Simulation summary

- substitutional F at the O site in low-density amorphous InGaZnO₄ (ρ = 5.53 g/cm³), original O-site coordination: Ga, Zn and In at 1.86, 1.96 and 2.11 Å, respectively: HISS (remark: a learned potential made the glass; not checked against measurements; one site in one model; includes a lasting rearrangement of the glass) transition level ε(+/−) measured down from the CBM -0.08 eV